Simulation summary

free-standing (010) slab of monoclinic (P21/c) HfO2 with 6 cation layers, bare slab subjected to a biaxial strain of +3% by r²SCAN+rVV10 (remark: not checked against measurements) -> bulk stress σxx at the same strain (x along the 5.24 Å in-plane cell edge, tension positive) 9.45 GPa, in-plane stress perpendicular to the 5.24 Å cell edge in the bulk crystal at the same strain (tensile positive) 7.59 GPa, absolute in-plane shear stress of the equally strained bulk along the 5.24 Å lattice vector 1.23 GPa, in-plane surface stress τ in the direction of the 5.24 Å cell vector (positive in tension) 2.72 N/m, surface stress perpendicular to the 5.24 Å cell edge (tensile positive) 9.04 N/m, absolute shear surface stress along the 5.24 Å lattice vector 0.23 N/m
substrate-free ZrO2 film 8 cation layers thick, cut parallel to the (112) plane of the tetragonal P42/nmc crystal, planes indexed in a 3.6 × 3.6 × 5.2 Å lattice, strained by +3% along both in-plane axes, bare surfaces by r²SCAN+rVV10 (remark: not checked against measurements) -> bulk stress σxx at the same strain (x along the 5.24 Å in-plane cell edge, tension positive) 11.47 GPa, in-plane stress perpendicular to the 5.24 Å cell edge in the bulk crystal at the same strain (tensile positive) 1.67 GPa, absolute in-plane shear stress of the equally strained bulk along the 5.24 Å lattice vector 0.05 GPa